Simulation summary

Q: What does GGA-PBEsol give for W4Ir4MnCo7 (Cm, #8) (closely spaced dopants) (remark: doubtful: the reference from which the result counts may be unsound)?
A: The pair interaction energy E_int (negative values indicate attraction) is -0.011 eV.